Calculated properties

A thin film exposing the (11-20) face of BaRhCu2 intermetallic (about 8 Å thick (on the ordered crystal's own axes)) was studied in PBEsol, where its DOS near EF (about ±0.2 eV) equals 0.547 states/eV per atom.

Within HISS, platinum at a substitutional site (Pt_{In}) in face-centered tetragonal indium (1 in 32) is found to have a DOS near EF (about ±0.4 eV) of 0.378 states/eV per atom.

Within LDA, a (001) film of Nb2W (about 10 Å thick) is found to have a workfunction of 4.10 eV.

the cobalt titanium silicide Co6TiSi4 [P-6m2] was studied in r²SCAN-L, where its DOS near EF (about ±0.4 eV) equals 0.760 states/eV per atom.

Within PBEsol, nickel substituting for aluminum (Ni_{Al}) in orthorhombic perovskite scandium aluminate (1 in 8) is found to have an energy of substitution of 6.24 eV.

A nanosheet of lead manganese bromide PbMnBr4 [P2/m] (2 layers) was studied in r²SCAN+rVV10, where its largest local magnetic moment (spin contribution) equals 4.622 μ_B.

Within MACE-MPA-0 (machine-learned potential), Ni7Li3Cu2 intermetallic [Pmm2] is found to have a B0 of 111 GPa.

Within r²SCAN+rVV10, iridium substituting for platinum (Ir_{Pt}) (next to 1 Al, 7 Ni and 4 Pt) in Pt6Ni5Al intermetallic [C2/m] (8.33% Ir) is found to have a DOS near EF (about ±0.4 eV) of 0.873 states/eV per atom, a spin polarization ratio near the Fermi energy of -52.13 %, a total spin moment per cell of 12.49 μ_B and a largest local magnetic moment (spin contribution) of 0.987 μ_B.

P substituting for Te in LaYBiTe [R3m] (1 in 7) was studied in LDA, where its energy of substitution equals -0.17 eV.

Within r2SCAN, Y2TeS(11-20) [R3m] (7.9 Å film) is found to have a workfunction of 3.23 eV.

Within HSE06+D3, a nanosheet of tin platinum sulfide Sn3PtS8 [P2/m] (2 layers) is found to have a valence band maximum below the vacuum level of 7.07 eV.

Within r2SCAN, Hf8Co4CuRh3 [I4/mmm] is found to have a density of 12.85 g/cm3, a mean NN distance of 2.759 Å, a cell length a of 6.429 Å, a c-axis length of 12.73 Å, a Rh–neighbour distance averaged over the 14 closest atoms of 2.973 Å and a Cu–neighbour distance averaged over the 14 closest atoms of 2.967 Å.